Computed values

- silicon (space group Fd-3m) substitutionally doped with indium to 3.9×10²⁰ atoms/cm³ (0.781 atomic percent), periodic charge-neutral doping, pristine r2SCAN lattice constants: r2SCAN (remark: not checked against measurements) spin-orbit correction to the Fermi level's depth below the valence band maximum of the undoped host with rigid bands at the same hole density 0.015 eV